According to r²SCAN, hexagonal lanthanum platinum indium germanide (La$_{3}$PtIn$_{3}$Ge$_{2}$) (P$\bar{6}$2m, No. 189) has a mean interband ε″ (800–2500 nm) of 24.